DFT results

clean p(2×2)-reconstructed Si(100) surface with asymmetric dimers, band of the symmetric C-H stretch of CH3 bonded to N (the lower in wavenumber of 2 such; 3 modes per cell) at the reacting site after the step Hf(NEtMe)4 → Hf(NEtMe)3* + NEtMe*, A_cell = 1.2 nm²
functional: r2SCAN+rVV10
remark: the product may have lower forms
lower end of the band's harmonic frequency range: 2926 cm⁻¹
highest harmonic normal-mode frequency within the band: 2944 cm⁻¹
harmonic wavenumber for polarization perpendicular to the surface: 2944 cm⁻¹
harmonic IR band position for light polarized parallel to the surface: 2936 cm⁻¹